Computed values

r2SCAN+rVV10 run on bare W(110), HfCl4 adsorbed on a full inhibitor layer of 2,2,6,6-tetramethyl-3,5-heptanedione (enol) (bound by Hthd → C11H19O2* + ½ H2; 1.3 per nm²), less one molecule per cell,, 1.48 nm² cell finished: nearest-neighbor distance from the molecule's Cl to surface W = 2.52 Å, nearest-neighbor distance from the molecule's Hf to surface W = 2.75 Å, height of the precursor Hf atom above the topmost heavy atom of the undisturbed layer = -2.0 Å, net molecular charge in the adsorbed state (Bader partitioning) = -0.75 e